Calculated properties

bare (10-10) face of GaN, surface N atom (bonded to 3 Ga, and to C of the adsorbate; level with the adsorbate-free surface's top heavy atom) beside reacted W(CO)6 (split into C6O5W (on Ga and N) and O (on Ga)), coverage 1.01 per nm²
functional: r2SCAN+rVV10
remark: other products may be lower
smallest bonded N–Ga distance: 1.95 Å
N-Ga bond length (max): 2.02 Å
substrate–adsorbate bond distance d(N–C): 1.41 Å